Crystal & Symmetry & Functional & Rigidity modulus [GPa] & Tensile modulus [GPa] \\
\hline
Nb$_3$Sb$_2$Te$_5$ & I$\bar{4}$3m, #217 & r2SCAN+rVV10 & 73 & 176 \\
CdIn$_5$O$_8$ & F$\bar{4}$3m, #216 & r2SCAN+rVV10 & 44 & 121 \\
Ge4Te3Se & R3m & r2SCAN+rVV10 & 27 & 65 \\
NaGaSnP$_2$ & P6$_3$mc, #186 & r2SCAN+rVV10 & 34 & 84 \\
Y3P2Te & P-3m1 & r2SCAN+rVV10 & 56 & 138 \\
YNiAs & P6$_3$/mmc, #194 & GGA-PBEsol & 62 & 160 \\
Li$_4$RuGa$_2$ & R$\bar{3}$m, #166 & r²SCAN & 31 & 76 \\
Ti3GaC & Pm-3m & r²SCAN & 106 & 261 \\
HfSiTe & I4/mmm, #139 & r2SCAN+D4 & 38 & 90 \\
Ca2CdTe3 & P-3m1 & r²SCAN & 21 & 55 \\
AgTe2 & Pa-3 & r2SCAN+rVV10 & 17 & 46 \\
Tl$_3$MoBrF$_5$ & Cm, #8 & r2SCAN+U & 6 & 18 \\
Ta$_2$Nb$_6$O & I4/mmm, #139 & r²SCAN & 69 & 187 \\
LiSi$_2$N$_3$ & Cmc2$_1$, #36 & r²SCAN & 132 & 314 \\
Ga$_4$SnSb$_2$Te & I$\bar{4}$2m, #121 & r2SCAN+rVV10 & 30 & 76 \\
Y2CF2 & P63mc & r²SCAN & 65 & 160 \\
double perovskite La$_2$NiIrO$_6$ & - & r2SCAN+U & 55 & 150 \\
α-CuMoO$_4$ & - & r2SCAN+U & 22 & 59 \\
Rb$_2$CdGeTe$_4$ & I$\bar{4}$2m, #121 & r2SCAN+rVV10 & 12 & 29 \\
NbRu$_3$RhGa$_3$ & R$\bar{3}$m, #166 & GGA-PBEsol & 95 & 252 \\
InPbBi & P63mc & r2SCAN+rVV10 & 11 & 30 \\
Mg$_6$Pd$_3$Sn & P$\bar{3}$m1, #164 & r²SCAN & 29 & 75 \\
V$_2$W & Fd$\bar{3}$m, #227 & r²SCAN & 101 & 267 \\
Mn$_3$TiO$_8$ & Pm, #6 & r2SCAN+U & 76 & 192 \\